rhombohedral Au<sub>3</sub>S<sub>3</sub>SeV [R3m] by HSE06 -> mean atomic volume 26 Å^3/atom
Rh6Al2B [Fm-3m] by PET-MAD-S 1.6 (machine-learned potential) -> mean atomic volume 13 Å^3/atom
monoclinic HfNb<sub>3</sub>S<sub>8</sub> [C2/m] by LDA -> mean atomic volume 18 Å^3/atom
monoclinic GaN<sub>2</sub>Sc [Cm], uniaxial strain ∥ [010]: +2% by HSE06 -> mean atomic volume 13 Å^3/atom